Simulation summary

We ran r²SCAN on the Fe3AlSi2 (0001) surface in No. 164 (spin polarization neglected) and found that its workfunction is 4.67 eV.
We ran HSE on Ba7La16Cu4CoPt4O40 in No. 1 (remark: the magnetic order is undecided) and found that its largest atom-resolved magnetic moment is 2.44 Bohr magnetons, its magnetisation μ_0M is 0.01 T and its magnetic energy difference ΔE = E_other − E_FM (lowest-energy other order) is -1 meV per magnetic atom.
When Ca4MnF10 in I4/m is calculated with r2SCAN+U, the compression modulus is 94 GPa.
When the Ti2Si (321) surface in No. 140 is calculated with r²SCAN, the surface energy γ is 2.52 J/m^2.
When La16MgPd15Sb32 in I-42m is calculated with r2SCAN+rVV10, the rigidity modulus is 30 GPa and the elastic modulus (E) is 78 GPa.
When Zr10Sn3Sb3 in No. 189 is calculated with r2SCAN+rVV10, the rigidity modulus is 32 GPa and the elastic modulus (E) is 87.7 GPa.
When Gd2GeO5 in No. 14 is calculated with r²SCAN, the enthalpy of formation is -3.09 eV per atom.
When Zn2SnO4 in No. 95 is calculated with the study of doping limits (r2SCAN, against HSE06's band edges), the n-type Fermi-level limit below E_C is -0.68 eV and the p-type Fermi-level pinning energy above the valence-band maximum is 1.63 eV.
When antifluorite Na2O is calculated with HSE, the magnetic moment per atom is 0.00 Bohr magnetons per atom.
When SrNbO4 in No. 2 is calculated with G0W0 from r2SCAN, the calculated G₀W₀ gap is 5.30 eV.
We ran r2SCAN+rVV10 on the Ho2MgTe4 (311) surface in No. 227 and found that its surface energy γ is 0.66 J/m^2.
We ran r2SCANh on Rb2NiO2 in No. 139 and found that its calculated smallest valence-to-conduction band separation at the same k-point is 3.40 eV, its calculated E_g^SOC is 3.38 eV, its density is 3.86 g cm⁻³ and its energy relative to competing phases is -51 meV per atom.
When HgInAlS4 in No. 82 is calculated with r2SCAN+rVV10, the density is 4.62 g cm⁻³, the energy relative to competing phases is 27 meV per atom and the cohesive energy is 3.57 eV per atom.
We ran r2SCAN+rVV10 on the AgGaTeSe (22-3) surface in No. 9 and found that its surface energy γ is 0.47 J/m^2.
We ran r2SCAN+rVV10 on the Rb2Hg3Se4 (123) surface in No. 72 and found that its surface energy γ is 0.32 J/m^2.
We ran r2SCAN+rVV10 on the HgIBr (110) surface in No. 36 and found that its surface energy γ is 0.15 J/m^2.